1. Li₂PmYS₄ (P2/m): r2SCAN shifted to the HSE06 gap refractive index at long wavelengths 2.33, electronic permittivity 5.45, refractive index at 589 nm 2.46, birefringence at long wavelengths 0.095, birefringence at 589 nm 0.115, Abbe number 14
2. MgNb₂V₂O₈ (C2): r2SCAN+U shifted to the HSE06 gap refractive index at long wavelengths 2.22, electronic permittivity 4.91, refractive index at 589 nm 2.64, birefringence at long wavelengths 0.372, birefringence at 589 nm 0.881, onset of direct absorption at 1 per μm 2.21 eV
3. Ag2Ti4O9 (C2/m): r2SCAN shifted to the HSE06 gap refractive index at long wavelengths 2.22, electronic permittivity 4.94, refractive index at 589 nm 2.31, birefringence at long wavelengths 0.083, birefringence at 589 nm 0.095, Abbe number 19
4. CsKSnO₃ (Cmcm): r2SCAN shifted to the HSE06 gap refractive index at long wavelengths 1.75, electronic permittivity 3.06, refractive index at 589 nm 1.78, birefringence at long wavelengths 0.049, birefringence at 589 nm 0.054, Abbe number 33
5. BrF (P2₁2₁2₁): r2SCAN+rVV10 shifted to the HSE06 gap refractive index at long wavelengths 1.95, electronic permittivity 3.78, refractive index at 589 nm 2.03, birefringence at long wavelengths 0.478, birefringence at 589 nm 0.554, Abbe number 14
6. C₂₀H₁₂N₆O₂ (P2₁/c): r2SCAN+rVV10 shifted to the HSE06 gap refractive index at long wavelengths 1.94, electronic permittivity 3.75, refractive index at 589 nm 2.08, birefringence at long wavelengths 0.422, birefringence at 589 nm 0.552, Abbe number 6.6
7. BeB₂H₆ (Ibam): r2SCAN+rVV10 shifted to the HSE06 gap refractive index at long wavelengths 1.69, electronic permittivity 2.84, refractive index at 589 nm 1.71, birefringence at long wavelengths 0.140, birefringence at 589 nm 0.152, Abbe number 42
8. K₄BiPu₃S₈ (R-3m): r2SCAN+rVV10 shifted to the HSE06 gap refractive index at long wavelengths 2.26, electronic permittivity 5.09, refractive index at 589 nm 2.39, birefringence at long wavelengths 0.227, birefringence at 589 nm 0.318, onset of direct absorption at 1 per μm 2.61 eV
9. CsICl₆ (C2/c): r2SCAN shifted to the HSE06 gap+SOC refractive index at long wavelengths 2.23, electronic permittivity 4.98, refractive index at 589 nm 2.48, birefringence at long wavelengths 0.023, birefringence at 589 nm 0.041, Abbe number 4.5
10. Cs₆AuI₂Br₃ (C2/m): r2SCAN+rVV10 shifted to the HSE06 gap refractive index at long wavelengths 1.74, electronic permittivity 3.02, refractive index at 589 nm 1.79, birefringence at long wavelengths 0.001, birefringence at 589 nm 0.002, Abbe number 19
11. RbSbTeO₆ (P312): r2SCAN shifted to the HSE06 gap refractive index at long wavelengths 1.71, electronic permittivity 2.92, refractive index at 589 nm 1.73, birefringence at long wavelengths 0.055, birefringence at 589 nm 0.060, Abbe number 42
12. Sb₂O₅ (Pbam): r2SCAN shifted to the HSE06 gap refractive index at long wavelengths 2.01, electronic permittivity 4.06, refractive index at 589 nm 2.19, birefringence at long wavelengths 0.058, birefringence at 589 nm 0.170, onset of direct absorption at 1 per μm 1.96 eV [experimental value: Sb2O5 (phase not stated): refractive index 2 (mean index)]
13. Ba₂GaMoO₆ (I4/mmm): r2SCAN+U shifted to the HSE06 gap refractive index at long wavelengths 2.25, electronic permittivity 5.05, refractive index at 589 nm 2.34, birefringence at long wavelengths 0.098, birefringence at 589 nm 0.113, onset of direct absorption at 1 per μm 3.21 eV
14. Na₃Rh₃TiS₈ (R-3m): r2SCAN shifted to the HSE06 gap refractive index at long wavelengths 2.93, electronic permittivity 8.58, refractive index at 589 nm 4.09, birefringence at long wavelengths 0.605, birefringence at 589 nm 1.796, onset of direct absorption at 1 per μm 2.01 eV
15. AcZnGeI (R-3m): r2SCAN+rVV10 shifted to the HSE06 gap refractive index at long wavelengths 3.33, electronic permittivity 11.1, refractive index at 589 nm 4.42, birefringence at long wavelengths 0.177, birefringence at 589 nm 0.390, onset of direct absorption at 1 per μm 1.41 eV
16. MgSe₂ (P6₃/mmc): r2SCAN+rVV10 shifted to the HSE06 gap refractive index at long wavelengths 2.75, electronic permittivity 7.55, refractive index at 589 nm 2.81, birefringence at long wavelengths 0.730, birefringence at 589 nm 1.486, onset of direct absorption at 1 per μm 0.86 eV